Calculated properties

GeSb₂Te₄ (space group R3m) was studied in r²SCAN + spin-orbit coupling (remark: The undoped crystal's own electrons and holes change the coefficient by 10 μV/K or more up to 10¹⁹ per cm³ at 300 K, up to 10²⁰ at 600 K and up to 10²⁰ at 900 K, and the second set's often at heavier doping and lower temperature too. Those values hang on the overlap, and on giving electrons and holes the same relaxation time. r2SCAN can close a real gap. HSE06 gives these bands no gap), where its thermopower of the undoped material at room temperature assuming DOS-proportional scattering equals -16 uV/K, its thermopower of the undoped material at 600 K assuming DOS-proportional scattering equals -13 uV/K and its thermopower of the undoped material at 900 K assuming DOS-proportional scattering equals -2 uV/K.
Within r²SCAN + spin-orbit coupling, HgZnSe2 (space group P-4m2) (remark: The undoped crystal's own electrons and holes change the coefficient by 10 μV/K or more up to 10¹⁸ per cm³ at 600 K and up to 10¹⁹ at 900 K, and the second set's often at heavier doping and lower temperature too. Those values, of which some even have their sign reversed, hang on the gap, and on giving electrons and holes the same relaxation time. r2SCAN usually makes a gap too narrow. HSE06 gives these bands a gap of 0.79 eV) is found to have a thermopower of the undoped material at room temperature assuming DOS-proportional scattering of -511 uV/K, a thermopower of the undoped material at 600 K assuming DOS-proportional scattering of -242 uV/K and a thermopower of the undoped material at 900 K assuming DOS-proportional scattering of -157 uV/K.
In₅Sr₃ (space group Cmcm) was studied in HSE06 + spin-orbit coupling, where its thermopower of the undoped material at room temperature assuming DOS-proportional scattering equals 1 uV/K, its thermopower of the undoped material at 600 K assuming DOS-proportional scattering equals 5 uV/K and its thermopower of the undoped material at 900 K assuming DOS-proportional scattering equals 10 uV/K.
AuScSi (space group P-6m2) was studied in HSE06 + spin-orbit coupling, where its thermopower of the undoped material at room temperature assuming DOS-proportional scattering equals 54 uV/K, its thermopower of the undoped material at 600 K assuming DOS-proportional scattering equals 89 uV/K and its thermopower of the undoped material at 900 K assuming DOS-proportional scattering equals 78 uV/K.